{"formula": "Cl at the coincidence interface of Cu(111) with N-terminated WC-type TaN(0001)", "case": "most stable site, one solute atom per 0.66 nm², matched at 4:3 surface cells, rotated by 30°, TaN strained by -0.6% and -0.6%", "xc": "DFT (r2SCAN)", "remark": "an idealized interface, with no sites tried inside the TaN", "shortest Cl-Cu distance from the solute [Å]": 2.25, "shortest Cl-N distance from the solute [Å]": 2.71, "Q_Bader(Cl solute) [e]": -0.57, "Voronoi volume V_V of solute Cl [Å^3]": 12.1}